DFT results

Crystal & Case & Method & Remark & Bulk energy of the parent phase with respect to monoclinic P21/c bulk [meV per cation] \\
\hline
polar o-phase (Pca21) ZrO₂ (011) film with 8 layers of metal ions and vacuum on both sides & top and bottom surfaces each with 3 adsorbed H₂O per 38 Å² cell, polar direction c & PBEsol on r2SCAN+rVV10 geometries & not checked against measurements & 52.3 \\
a free-standing (101) film of 8 cation layers cut from polar orthorhombic (Pca21) HfO2 & polar axis c, with 1 NH3 taken up on each face per 36 Å² cell & PBEsol on r2SCAN+rVV10 geometries & not checked against measurements & 60.0 \\